{"compound": "TiCoZnAl4", "space_group": "P4/mmm", "method": "DFT-r2SCAN", "mean atomic volume [Å^3/atom]": 14.8}
{"compound": "ScGa2", "space_group": "P6/mmm", "method": "DFT-PBE", "compression modulus [GPa]": 80}
{"compound": "TiCuAu", "space_group": "Imm2", "method": "DFT-r2SCAN", "net magnetic moment μ [μB/atom]": 0.00}
{"compound": "CaTi2O4", "space_group": "Cmcm", "method": "DFT-PBE", "ΔEf [eV per atom]": -2.94}
{"compound": "Pb2HgCl6", "space_group": "Pmc21", "method": "DFT-HSE06", "theoretical bandgap [eV]": 3.40}
{"compound": "Cs2KOF", "space_group": "P-1", "method": "DFT-r2SCAN", "net magnetic moment μ [μB/atom]": 0.00}
{"compound": "LiMg2AlF8", "space_group": "P312", "method": "G0W0 with the Bethe-Salpeter equation (from r²SCAN)", "theoretical optical energy gap from BSE on top of G0W0 [eV]": 11.87, "lowest zero-momentum exciton energy EX (G0W0/BSE) [eV]": 11.87, "theoretical exciton binding energy Eb accounted for in the optical band gap [eV]": 1.37}
{"compound": "TaIrB", "space_group": "Pmma", "method": "DFT-PBE", "mass per unit volume [g cm⁻³]": 16.88, "E_hull (compound itself excluded from the hull) [meV per atom]": 93, "cohesive energy per atom [eV per atom]": 7.87, "density of states at the Fermi level [per eV per atom]": 0.37}
{"compound": "Mg4OF6", "space_group": "P63mc", "method": "r²SCAN+rVV10", "mean atomic volume [Å^3/atom]": 10.0}
{"compound": "Zr2Si", "space_group": "I4/mcm", "method": "DFT-r2SCAN", "phonon-limited resistivity at 300 K along the most conductive direction (r2SCAN) [μΩ-cm]": 12.03, "resistivity anisotropy ρ_max/ρ_min (r2SCAN)": 2.62, "ρph(77 K) from Ziman's formula with r2SCAN [μΩ-cm]": 2.44, "phonon-limited temperature coefficient of resistivity α (r2SCAN, 300 K) [% per K]": 0.38, "Drude relaxation time at 300 K (r2SCAN) [fs]": 19.1, "ħω_p (r²SCAN) [eV]": 3.54}
{"compound": "PdRuF7", "space_group": "Imma", "method": "r²SCAN+rVV10", "mean atomic volume [Å^3/atom]": 14.4}
{"compound": "RbSb", "space_group": "C2/m", "method": "r²SCAN+rVV10", "mass per unit volume [g cm⁻³]": 3.59, "E_hull (compound itself excluded from the hull) [meV per atom]": 116, "cohesive energy per atom [eV per atom]": 2.27, "density of states at the Fermi level [per eV per atom]": 0.37, "measured": "RbSb (P212121): density 4.08 g/cm³ (X-ray)"}